DFT results

Ta3W2Mo3 (space group R-3m), neutral B interstitial, 32-atom cell
functional: HSE06
density of states within about 0.4 eV of the Fermi energy: 0.442 states/eV per atom

scandium aluminum silicide ScAl2Si2 (space group P-3m1, no. 164), substitutional Mn on the Sc site (Mn_Sc), 11.1% Mn-doped
functional: PBEsol+DMFT
largest persistent d-electron local moment in the paramagnet: 3.627 Bohr magnetons
maximum short-time (τ = 0) d-shell moment: 3.744 Bohr magnetons

brownmillerite-type C2A, substitutional Be on the Al site (Be_Al) (4-fold site), site fraction 1/8
functional: PET-OMat-S (machine-learned potential)
substitution energy: 2.60 eV

CaScPt2Al (space group I-4m2), (100) surface, 6.2 Å film
functional: HSE06
density of states within about 0.2 eV of the Fermi energy: 0.385 states/eV per atom

Nb-Mo compound Nb4Mo (space group I4/m, no. 87), (110) slab, t_film = 20.6 Å
functional: optB86b-vdW
vacuum work function: 3.89 eV

V-W-Ir compound V3WIr4 (space group Imm2, no. 44)
functional: r2SCAN
volume: 14.0 Å^3/atom

Al3Ga5P2Sb6 (space group Pm, no. 6)
functional: r2SCAN
ΔH_mix relative to Ga4PSb3 (R3m) and Al4PSb3 (R3m): 3.286 meV/atom

Au3Sn (space group Cmcm)
functional: AM05
remark: doubtful: it includes the strain energy of another functional's geometry
E_form: -0.02 eV/atom

Au-Ag compound Au2Ag (space group Fddd, no. 70), substitutional Cd on the Ag site (Cd_Ag), site fraction 1/8
functional: BLYP
density of states within about 0.4 eV of the Fermi energy: 0.280 states/eV per atom

Ru-Pt-Ni compound Ru3Pt2Ni (space group P3m1, no. 156), (11-20) slab, t_film = 5.4 Å
functional: HSE06
computed E_gap: 0.00 eV

Sr-Ca-Au compound SrCa3Au4 (space group P4/mmm, no. 123), neutral H interstitial (H_i), supercell size: 32 atoms, reference: pure elements
functional: r2SCAN+SOC
remark: doubtful: it includes the strain energy of another functional's geometry
defect formation energy: -0.17 eV

ZrNiSi (space group P4/nmm)
functional: PET-OMat-S (machine-learned potential)
E_form: -0.86 eV/atom

zirconium rhodium germanide ZrRh6Ge4 (space group P-6m2, no. 187)
functional: LDA
density of states within about 0.4 eV of the Fermi energy: 0.465 states/eV per atom

H4In4K3RbSb4 (space group R3m, no. 160)
functional: r2SCAN
computed E_gap: 1.16 eV

strontium zinc oxide Sr2Zn3O5 (space group Immm, no. 71), neutral Zn vacancy defect (Vac_Zn) (4-fold site), supercell size: 50 atoms, reference: pure elements
functional: r2SCAN
defect formation energy: 3.35 eV

ScZr2Au6 (space group C2/m), (010) surface, 7.7 Å film
functional: r2SCAN
vacuum work function: 4.41 eV

Ni2Cu7 (space group P-31m)
functional: EAM (force field)
remark: without LO-TO splitting
top zone-centre optical mode: 235 1/cm

H2Sr2Te (space group I4/mmm, no. 139)
functional: PBEsol+D3
remark: doubtful: it includes the strain energy of another functional's geometry
E_form: -1.07 eV/atom

lithium iron titanium oxide LiFeTi2O6 (space group R3, no. 146), neutral O vacancy defect (Vac_O) (site 2 of 2), supercell size: 40 atoms, reference: pure elements
functional: r2SCAN
remark: not the ground state
defect formation energy: 4.20 eV

Mg3RhPt2In3 (space group P31m), neutral In-on-Pt antisite, 54-atom cell, from the pure elements
functional: SCAN+rVV10
remark: doubtful: it includes the strain energy of another functional's geometry
defect formation energy: 1.19 eV

iridium germanide IrGe (space group Pnma, no. 62), (110) slab, t_film = 7.5 Å
functional: PET-MAD-S 1.6 (machine-learned potential)
surface energy: 1.82 J m⁻²

BaCa2N4SrZn2 (space group Amm2, no. 38)
functional: HISS
conduction-band effective mass: 0.39 m0

calcium nickel silver germanide CaNiAgGe (space group P4/nmm, no. 129), (100) slab, t_film = 9.8 Å
functional: r2SCAN
mean nearest-neighbour distance: 2.530 Å
distance between the top and bottom atomic planes of the slab: 8.430 Å
minimum nearest-neighbour distance: 2.243 Å

yttrium scandium aluminum nitride Y2ScAlN4 (space group I-4, no. 82)
functional: PBEsol
bulk modulus: 140 GPa